| compound | symmetry | case | functional | result |
|---|---|---|---|---|
| CaAl2Ge2 | P-3m1 | on the lattice of CaAl2Si2 | PBEsol | mean distance to the nearest neighbour 2.609 Å; mean distance from the Ge site to its 4 nearest neighbours 2.540 Å |
| LiFe6SnGe3 | R3m | -2.4% biaxial strain in the (0001) plane, other dimensions held | PBEsol | mean distance to the nearest neighbour 2.410 Å; shortest distance from Fe to its first shell of neighbours 2.390 Å; longest distance from Fe to its first shell of neighbours 3.060 Å |
| HfZrS₄ | P2/m | applied [010]–[100] shear of +2.25% | PBE+D3(BJ) | mean distance to the nearest neighbour 2.538 Å; shortest distance from S to its first shell of neighbours 2.534 Å; longest distance from S to its first shell of neighbours 2.557 Å |
| D022 VPt3 | I4/mmm | on the lattice of VAl3 | PBE | mean distance to the nearest neighbour 2.664 Å; mean distance from the Pt site to its 12 nearest neighbours 2.758 Å |
| Cd₂BVO₆ | R3 | constrained to the Mg₂BVO₆ lattice | PBEsol | mean distance to the nearest neighbour 1.643 Å; mean distance from the Cd site to its 6 nearest neighbours 2.197 Å |
| ScAlN₂ | P3m1 | constrained to the GaAlN₂ lattice | PBEsol | mean distance to the nearest neighbour 1.886 Å; mean distance from the Sc site to its 4 nearest neighbours 1.979 Å |
| Cd4HgS5 | Imm2 | +3% biaxial strain in the (001) plane, other dimensions held | PBEsol | mean distance to the nearest neighbour 2.574 Å; shortest distance from S to its first shell of neighbours 2.571 Å; longest distance from S to its first shell of neighbours 2.594 Å |
| TiWO₅ | Pmn2₁ | +1% equibiaxial strain in (010), other strain components zero | PBEsol | mean distance to the nearest neighbour 1.808 Å; shortest distance from W to its first shell of neighbours 1.765 Å; longest distance from W to its first shell of neighbours 2.090 Å |